crystal, symmetry, theory, enthalpy of formation [eV/atom]
Br6InTi, "R-3, rhombohedral", optB88-vdW, -1.40
Ti3Bi2Sb, Cmcm, DFT (r2SCAN), -0.30
GeSe3Sn2, "C2/c, monoclinic", SevenNet-0 (machine-learned potential), -0.36
molybdenum diphosphide, "Cmc2_1, orthorhombic", RPA@r2SCAN, -0.55